DFT results

We ran rev-vdW-DF2 on the band of the symmetric N-H stretch of hydrogen-bonded NH2 bonded to Ru and Si (one mode per cell) at the reacting site after the step Ru(dmbd)(CO)3 → Ru(dmbd)(CO)2* + CO (dmbd = 2,3-dimethylbutadiene) on β-Si3N4(0001) with 6.0 NH2 and 6.0 NH per nm² (1.5 nm² cell) (remark: such values missed their lab check in r2SCAN+rVV10; the product may have lower forms) and found that its harmonic wavenumber is 3263 cm-1.

When the band of the symmetric B-Cl stretch of Cl bonded to B (mixed with the skeletal bend at B bonded to two Cl and O; motion of the slab's own bonds; one mode per cell) at the reacting site after the step O-H* + BCl3 → O-BCl2* + HCl on α-cristobalite SiO2(101) with a single-silanol density of 4.9 nm⁻² (1.6 nm² per periodic cell) is calculated with r2SCAN+rVV10 (remark: such values missed their lab check in r2SCAN+rVV10; the product may have lower forms; less sure, as it couples to atoms that were held), the harmonic wavenumber is 528 cm-1 and the harmonic wavenumber with D in place of H is 528 cm-1.

We ran rev-vdW-DF2 on the band of the up-and-down vibration of H bonded to three Mo (mixed with the in-plane vibration of H bonded to three Mo; one mode per cell) at the reacting site after the step SiH4 → SiH3* + H* on clean (110) surface of molybdenum (1.1 nm² per periodic cell) (remark: such values missed their lab check in r2SCAN+rVV10; the product may have lower forms) and found that its harmonic wavenumber is 1209 cm-1.

When Na on Ga's site in wurtzite GaN in P63mc (charge -2, C3v symmetry, local vibrational mode: the 2nd highest of 7, mostly of atoms other than the defect's Na) is calculated with HSE06 at r2SCAN's lattice (remark: may lie within the host's longitudinal optical band), the harmonic wavenumber is 774 cm-1.

When the band of the symmetric C-H stretch of CH3 bonded to O (2 modes per cell) at the reacting site after the step Si-H* + SiPh(OMe)3 → Si-SiPh(OMe)2* + MeOH on H-terminated Si(100)-(2×1) (one H per dimer atom) (1.2 nm² per periodic cell) is calculated with rev-vdW-DF2 (remark: the product may have lower forms), the harmonic wavenumber (intensity-weighted mean) is 2890 cm-1.

When the (O_P–V_Ga) defect complex in zinc-blende GaP in F-43m (charge -2, C3v symmetry, local vibrational mode: the highest of 2, 2-fold degenerate) is calculated with DFT (r2SCAN) (remark: the cell may be too small), the harmonic wavenumber is 438 cm-1, the harmonic wavenumber (64-site cell, one k-point) is 435 cm-1 and the harmonic wavenumber (¹⁸O in place of ¹⁶O at the defect's O) is 417 cm-1.

When the band of the Si-O stretch of O bonded to Mo and Si (mixed with the Mo-O stretch of O bonded to Mo and Si; bend of GeH bonded to three Si; one mode per cell) at the reacting site after the step O-H* + MoO2Cl2 → O-MoO2Cl* + HCl on Si0.5Ge0.5(100) bearing OH at the Si end and H at the Ge end of each dimer, zigzagging along the dimer row (1.2 nm² per periodic cell) is calculated with DFT (PBEsol) (remark: one random arrangement of the alloy; the product may have lower forms), the harmonic wavenumber is 495 cm-1.

We ran PBEsol at r2SCAN's lattice on the (B_Mg–F_O) defect complex in rock-salt MgO (charge 0, Cs symmetry, local vibrational mode: the highest of 2) (remark: its lab check passed, but had no case like this) and found that its harmonic wavenumber is 929 cm-1.